DFT results

We ran r²SCAN with spin-orbit coupling on the sodium copper silver antimonide Na4CuAgSb2 (C2/m) and found that its r²SCAN spin-splitting energy ΔE at the VBM is 0.000 meV, its αR (VBM, r2SCAN) is 0.00 eV Å, its spin splitting at the bottom of the conduction band with the r2SCAN meta-GGA is 0.000 meV, its Rashba coupling strength αR at the bottom of the conduction band in r2SCAN is 0.00 eV Å and its r2SCAN VBM valley splitting is 0.000 meV.
We ran r²SCAN with spin-orbit coupling on BiCdO2Cl (P2_1/m) and found that its r²SCAN spin-splitting energy ΔE at the VBM is 0.000 meV, its αR (VBM, r2SCAN) is 0.00 eV Å, its spin splitting at the bottom of the conduction band with the r2SCAN meta-GGA is 0.000 meV, its Rashba coupling strength αR at the bottom of the conduction band in r2SCAN is 0.00 eV Å and its r2SCAN VBM valley splitting is 0.000 meV.
When the strontium gallium hafnium nitride Sr2GaHf2N5 (P3m1) is calculated with r²SCAN with spin-orbit coupling, the r²SCAN spin-splitting energy ΔE at the VBM is 0.000 meV, the αR (VBM, r2SCAN) is 0.00 eV Å, the spin splitting at the bottom of the conduction band with the r2SCAN meta-GGA is 1 meV, the Rashba coupling strength αR at the bottom of the conduction band in r2SCAN is 0.09 eV Å and the fraction of the CBM spin texture along a single axis (r2SCAN) is 97 %.
We ran r²SCAN with spin-orbit coupling on the lead cadmium hafnium oxide PbCdHf2O6 (R3) and found that its r²SCAN spin-splitting energy ΔE at the VBM is 3 meV, its spin splitting at the bottom of the conduction band with the r2SCAN meta-GGA is 1 meV, its Rashba coupling strength αR at the bottom of the conduction band in r2SCAN is 0.09 eV Å, its fraction of the CBM spin texture along a single axis (r2SCAN) is 49 % and its overall single-axis fraction of the CBM spin texture (r2SCAN) is 49 %.
When the barium bismuth tantalum oxide BaBi2Ta2O9 (I4/mmm) is calculated with r²SCAN with spin-orbit coupling, the r²SCAN spin-splitting energy ΔE at the VBM is 0.000 meV, the αR (VBM, r2SCAN) is 0.00 eV Å, the spin splitting at the bottom of the conduction band with the r2SCAN meta-GGA is 0.000 meV, the Rashba coupling strength αR at the bottom of the conduction band in r2SCAN is 0.00 eV Å and the r2SCAN VBM valley splitting is 0.000 meV.
When the potassium thallium fluoride K3TlF4 (Pm-3m) is calculated with r²SCAN with spin-orbit coupling, the r²SCAN spin-splitting energy ΔE at the VBM is 0.000 meV, the αR (VBM, r2SCAN) is 0.00 eV Å, the spin splitting at the bottom of the conduction band with the r2SCAN meta-GGA is 0.000 meV, the Rashba coupling strength αR at the bottom of the conduction band in r2SCAN is 0.00 eV Å and the r2SCAN VBM valley splitting is 0.000 meV.
When the silver cadmium gallium telluride AgCdGaTe3 (Cm) is calculated with r²SCAN with spin-orbit coupling, the r²SCAN spin-splitting energy ΔE at the VBM is 17 meV, the αR (VBM, r2SCAN) is 0.69 eV Å, the uniaxial share of the spin texture around the valence band maximum, calculated with r2SCAN is 75 %, the overall weight of one spin axis in the VB-edge spin texture with the r2SCAN meta-GGA is 68 % and the spin splitting at the bottom of the conduction band with the r2SCAN meta-GGA is 9 meV.
When KTlTe3 (C2/c) is calculated with r²SCAN with spin-orbit coupling, the r²SCAN spin-splitting energy ΔE at the VBM is 0.000 meV, the αR (VBM, r2SCAN) is 0.00 eV Å, the spin splitting at the bottom of the conduction band with the r2SCAN meta-GGA is 0.000 meV, the Rashba coupling strength αR at the bottom of the conduction band in r2SCAN is 0.00 eV Å and the r2SCAN VBM valley splitting is 0.000 meV.
We ran r²SCAN with spin-orbit coupling on the thallium silver thorium telluride Tl2Ag2ThTe4 (C2/m) and found that its r²SCAN spin-splitting energy ΔE at the VBM is 0.000 meV, its αR (VBM, r2SCAN) is 0.00 eV Å, its spin splitting at the bottom of the conduction band with the r2SCAN meta-GGA is 0.000 meV, its Rashba coupling strength αR at the bottom of the conduction band in r2SCAN is 0.00 eV Å and its r2SCAN VBM valley splitting is 0.000 meV.
When BiSbS2I2 (Pmn21) is calculated with r²SCAN with spin-orbit coupling, the r²SCAN spin-splitting energy ΔE at the VBM is 79 meV, the spin splitting at the bottom of the conduction band with the r2SCAN meta-GGA is 11 meV and the r2SCAN VBM valley splitting is 0.000 meV.
We ran r²SCAN with spin-orbit coupling on the indium bromide InBr3 (C2/m) and found that its r²SCAN spin-splitting energy ΔE at the VBM is 0.000 meV, its αR (VBM, r2SCAN) is 0.00 eV Å, its spin splitting at the bottom of the conduction band with the r2SCAN meta-GGA is 0.000 meV, its Rashba coupling strength αR at the bottom of the conduction band in r2SCAN is 0.00 eV Å and its r2SCAN VBM valley splitting is 0.000 meV.
When the cesium lithium thallium chloride CsLi2TlCl4 (P-4m2) is calculated with r²SCAN with spin-orbit coupling, the r²SCAN spin-splitting energy ΔE at the VBM is 16 meV, the spin splitting at the bottom of the conduction band with the r2SCAN meta-GGA is 2 meV, the Rashba coupling strength αR at the bottom of the conduction band in r2SCAN is 0.10 eV Å, the fraction of the CBM spin texture along a single axis (r2SCAN) is 50 % and the overall single-axis fraction of the CBM spin texture (r2SCAN) is 50 %.